First-principles data

tetragonal (P42/nmc) ZrO2:Dy with Dy at a cation-site fraction of 6.25% and compensating V_O at an O-site fraction of 1.56%, fully relaxed, single Zr30Dy2O63 SQS by LDA (remark: the same calculation in r2SCAN+rVV10 missed its lab check) -> mean static relative permittivity at constant strain 35.8, smallest eigenvalue of the static εr tensor at zero strain change 23.6, intermediate principal static dielectric constant at constant strain 40.1, largest principal static εr at constant strain 43.8
strontium-doped Hf0.5Zr0.5O2 in the polar Pca2_1 phase, Sr on 3.12% of cation sites with compensating V_O on 1.56% of O sites, fully relaxed, single Zr16Hf15SrO63 SQS by LDA -> mean static relative permittivity at constant strain 23.0, static dielectric constant along the long a axis at fixed strain 20.3, b-axis static k value at fixed strain 24.6, static dielectric constant along the polar c axis at fixed strain 24.2
monoclinic (P21/c) Hf0.5Zr0.5O2 with Er on 6.25% of the cation sites and compensating vacancies on 1.56% of the O sites, stress-free, one quasi-random Hf15Zr15Er2O63 cell by r2SCAN+rVV10 -> mean static relative permittivity at constant strain 18.1, smallest eigenvalue of the static εr tensor at zero strain change 15.3, intermediate principal static dielectric constant at constant strain 18.7, largest principal static εr at constant strain 20.2
SrTiO3 (perovskite), (111) film at +2% biaxial strain, space group P1, pseudocubic axes a ≤ b ≤ c, single domain at 0 K and fixed strain by LDA (remark: the same calculation in r2SCAN+rVV10 missed its lab check; a very soft mode makes the permittivity uncertain normal to the film; functionals disagree over twofold along one direction; functionals give different space groups; the cell is polar, so this may be a frozen ferroelectric's response; omits the quantum motion that keeps real SrTiO3 non-polar) -> ⟨εs⟩ 336, through-thickness static relative permittivity 219, static dielectric constant along a 176, static dielectric constant along b 510, total (ionic + electronic) dielectric constant in the c direction 318
scandium-doped ZrO2 in the polar Pca2_1 phase, Sc on 6.25% of cation sites with compensating V_O on 1.56% of O sites, fully relaxed, single Zr30Sc2O63 SQS by r2SCAN+rVV10 -> mean static relative permittivity at constant strain 24.9, static dielectric constant along the long a axis at fixed strain 21.1, b-axis static k value at fixed strain 26.1, static dielectric constant along the polar c axis at fixed strain 27.4
Pca2₁ ZrO2 with Mg on 3.12% and W on 3.12% of the cation sites, fully relaxed, single Zr30MgWO64 SQS by PBEsol -> mean static relative permittivity at constant strain 27.1, static dielectric constant along the long a axis at fixed strain 23.1, b-axis static k value at fixed strain 29.4, static dielectric constant along the polar c axis at fixed strain 28.7
rutile TiO2 with 2 Al for Ti and 1 O vacancy in 8 formula units, lowest arrangement found, (001) film at 0% biaxial strain, space group Cm, the ideal rutile cell's axes a ≤ b, single domain at 0 K and fixed strain by r2SCAN+rVV10 with PBEsol's Born charges and ε∞ (remark: this method missed its lab check; undoped rutile TiO2 comes out much too soft) -> ⟨εs⟩ 42.0, through-thickness static relative permittivity 67.2, static dielectric constant along a 29.4, static dielectric constant along b 29.4, total (ionic + electronic) dielectric constant in the c direction 67.2
tetragonal (P42/nmc) HfO2:Sc with Sc at a cation-site fraction of 6.25% and compensating V_O at an O-site fraction of 1.56%, Hf30Sc2O63 SQS supercell, one configuration, matched to the polar phase's (111) plane at 0% biaxial strain, own lowest-energy orientation by r2SCAN+rVV10 (remark: this method missed its lab check; the tetragonal cell is distorted, and is tetragonal only on average) -> mean static relative permittivity at constant strain 29.1, static εzz at fixed strain, z along the film normal and the fourfold axis at about 55° to z 26.9, smallest eigenvalue of the static εr tensor at zero strain change 20.3, intermediate principal static dielectric constant at constant strain 28.3, largest principal static εr at constant strain 38.8
tetragonal (P42/nmc) HfO2:La with La at a cation-site fraction of 6.25% and compensating V_O at an O-site fraction of 1.56%, Hf30La2O63 SQS supercell, one configuration, matched to the polar phase's (111) plane at +1% biaxial strain, own lowest-energy orientation by PBEsol (remark: the same calculation in r2SCAN+rVV10 missed its lab check; the tetragonal cell is distorted, and is tetragonal only on average) -> mean static relative permittivity at constant strain 32.8, static εzz at fixed strain, z along the film normal and the fourfold axis at about 55° to z 28.3, smallest eigenvalue of the static εr tensor at zero strain change 25.8, intermediate principal static dielectric constant at constant strain 30.6, largest principal static εr at constant strain 42.1
(Y, Nb) co-doped BaTiO3 perovskite (1 Y and 1 Nb on Ti sites per 8 f.u.), single-domain Cm phase, lowest-energy configuration sampled, clamped at its stress-free lattice, 0 K, pseudocubic axes ordered a ≤ b ≤ c by PBEsol (remark: the same calculation in r2SCAN+rVV10 missed its lab check; the cell is polar, so this may be a frozen ferroelectric's response) -> ⟨εs⟩ 41.7, static dielectric constant along a 48.4, static dielectric constant along b 48.4, total (ionic + electronic) dielectric constant in the c direction 28.1
tetragonal (P42/nmc) ZrO2 with Ge on 3.12% of the cation sites and uncompensated vacancies on 1.56% of the O sites, stress-free, one quasi-random Zr31GeO63 cell by r2SCAN (remark: the same calculation in r2SCAN+rVV10 missed its lab check) -> mean static relative permittivity at constant strain 50.6, smallest eigenvalue of the static εr tensor at zero strain change 19.4, intermediate principal static dielectric constant at constant strain 65.3, largest principal static εr at constant strain 67.0
tetragonal (P42/nmc) ZrO2:Gd with Gd at a cation-site fraction of 6.25% and compensating V_O at an O-site fraction of 1.56%, fully relaxed, single Zr30Gd2O63 SQS by PBEsol (remark: the same calculation in r2SCAN+rVV10 missed its lab check) -> mean static relative permittivity at constant strain 43.8, smallest eigenvalue of the static εr tensor at zero strain change 23.0, intermediate principal static dielectric constant at constant strain 52.8, largest principal static εr at constant strain 55.6
ZrO2:La (12.5 cat%) in the monoclinic P21/c phase with compensating V_O on 3.12% of sites, Zr28La4O62 SQS supercell, one configuration, matched to the polar phase's (111) plane at +2% biaxial strain, own lowest-energy orientation by PBEsol (remark: not checked against measurements) -> mean static relative permittivity at constant strain 23.5, static ε^S33 in the film frame, long axis at ~55° and twofold axis at ~55° to the film normal, normal within the obtuse monoclinic angle 23.5, tr(ε∞)/3 5.33, smallest eigenvalue of the static εr tensor at zero strain change 20.8, intermediate principal static dielectric constant at constant strain 23.7, largest principal static εr at constant strain 25.9
yttrium-doped Hf0.5Zr0.5O2 in the polar Pca2_1 phase, Y on 12.5% of cation sites with compensating V_O on 3.12% of O sites, (111) thin film under 0% biaxial strain, one quasirandom Hf14Zr14Y4O62 supercell by LDA (remark: not checked against measurements) -> mean static relative permittivity at constant strain 25.1, static dielectric constant normal to the film at fixed strain 25.9, tr(ε∞)/3 5.14, static dielectric constant along the long a axis at fixed strain 20.9, b-axis static k value at fixed strain 25.2, static dielectric constant along the polar c axis at fixed strain 29.3
Hf0.5Zr0.5O2:Sr (6.25 cat%) in the monoclinic P21/c phase with compensating V_O on 3.12% of sites, Hf15Zr15Sr2O62 SQS supercell, one configuration, matched to the polar phase's (001) plane at -2% biaxial strain, own lowest-energy orientation by PBEsol (remark: not checked against measurements) -> mean static relative permittivity at constant strain 18.8, clamped out-of-plane static dielectric constant with the long axis normal to the film and the 2-fold axis in-plane 16.3, tr(ε∞)/3 5.06, smallest eigenvalue of the static εr tensor at zero strain change 15.9, intermediate principal static dielectric constant at constant strain 19.7, largest principal static εr at constant strain 20.9
ZrO2:Ba (3.12 cat%) in the monoclinic P21/c phase with compensating V_O on 1.56% of sites, fully relaxed, single Zr31BaO63 SQS by LDA -> mean static relative permittivity at constant strain 19.8, smallest eigenvalue of the static εr tensor at zero strain change 16.3, intermediate principal static dielectric constant at constant strain 21.0, largest principal static εr at constant strain 22.1